Calculations on Ba$_2$O$_4$Pt (No. 55) with TASK yield a m$_h$* (harmonic average over directions) of 2.511 m_0.
Calculations on ordered YSc$_{0.5}$Ga$_{0.5}$N$_2$ (No. 47) with r²SCAN+SOC yield a m$_h$* (harmonic average over directions) of 0.351 m_0.